DFT results

formula & space group & case & theory & remark & ΔE$_{sub}$ [eV] \\
\hline
reidite (ZrSiO4) & I41/a & Fe substituting for Si, 1 in 8 & r2SCAN & - & 5.5 \\
RuPd7 & Fm-3m & Mn substituting for Ru, 1 in 4 & r2SCAN & doubtful & -2.1 \\
Pb$_{2}$TiNbO$_{6}$ & P4/mmm & tin substituting for lead (SnPb), 1 in every 8 substituted & r2SCAN+SOC & - & 0.3 \\
awaruite (Ni$_{3}$Fe) & - & calcium substituting for iron (CaFe), 1 in every 8 substituted & r2SCAN-L & doubtful: it includes the strain energy of another functional's geometry & 1.4 \\
Ti$_{2}$B$_{3}$ & C2/c & carbon substituting for boron (CB) (site 3 of 3), 1 in every 30 substituted & PET-OMat-S (machine-learned potential) & - & 0.6 \\
Zr5CuSb3 & P63/mcm & Hf substituting for Zr (8-fold site), 1 in 20 & OFR2 & doubtful: it includes the strain energy of another functional's geometry & 0.4 \\
H6AsNO4 & I-42d & Si substituting for As, 1 in 4 & HSE06 & doubtful: it includes the strain energy of another functional's geometry & -2.1 \\
CaNiAsN & P4/nmm & Sr substituting for Ca, 1 in 8 & PET-OMAD-S (machine-learned potential) & - & 0.2 \\
ZrSn$_{4}$S$_{2}$Se$_{8}$ & P3m1 & tellurium substituting for selenium (TeSe) (site 5 of 8), 1 in every 24 substituted & LDA & doubtful: it includes the strain energy of another functional's geometry & 0.6 \\
ullmannite-type IrBiSe & - & lead substituting for bismuth (PbBi), 1 in every 8 substituted & vdW-DF-cx & doubtful: it includes the strain energy of another functional's geometry & 0.6 \\
ScPt$_{6}$Zn & P4/mmm & silver substituting for zinc (AgZn), 1 in every 4 substituted & PET-MAD-S 1.6 (machine-learned potential) & - & 1.6 \\
Nb$_{5}$Al & C2/m & cadmium substituting for aluminum (CdAl), 1 in every 4 substituted & r2SCAN+D3(BJ)+SOC & - & 1.2 \\
Ba$_{2}$HgSbBi & Cmc2$_{1}$ & selenium substituting for antimony (SeSb), 1 in every 6 substituted & PBEsol & doubtful & -1.4 \\
Ba$_{5}$V$_{5}$O$_{14}$ & P$\bar{3}$m1 & fluorine substituting for oxygen (F$_\text{O}$) (2-fold site), 1 in every 14 substituted & r2SCAN & - & -0.1 \\
Ta2RuNiSn2 & I-42d & Os substituting for Ru, 1 in 4 & PBEsol & doubtful: it relaxed to a cell whose proportions differ from the given one's by over 8% & 0.2 \\
Mg$_{6}$CuGa & Amm2 & lithium substituting for magnesium (LiMg) (site 2 of 4), 1 in every 24 substituted & r2SCAN & - & -0.3 \\
MgZr$_{3}$N & Cmcm & titanium substituting for zirconium (TiZr) (15-fold site), 1 in every 18 substituted & HSE06 & - & 0.5 \\
Ta2Nb3Ru5 & P2/m & Pb substituting for Ta, 1 in 6 & HSE06 & doubtful: the cell isn't fully relaxed & 2.2 \\
Mg8LaZn4 & I4/mmm & In substituting for Zn (site 1 of 2), 1 in 16 & LDA & doubtful: it includes the strain energy of another functional's geometry & -0.2 \\
Ru2GeSi & Fm-3m & Fe substituting for Ru, 1 in 16 & r2SCAN & - & 1.2 \\
RuRh4Al5 & P4/mmm & Pd substituting for Ru, 1 in 4 & r2SCAN & - & -0.4 \\
In$_{2}$Ga$_{4}$Te$_{3}$S$_{3}$ & - & antimony substituting for tellurium (SbTe) (next to 3 Ga) in a sheet, 1 in every 9 substituted & PBEsol & doubtful & 1.2 \\
ZrMoN$_{2}$ & R$\bar{3}$ & niobium substituting for zirconium (NbZr) (site 2 of 2), 1 in every 12 substituted & PBEsol & - & 0.7 \\
ordered PtSe$_{1.75}$Te$_{0.25}$ & P3m1 & arsenic substituting for selenium (AsSe) (site 1 of 7), 1 in every 21 substituted & rev-vdW-DF2 & - & 0.1 \\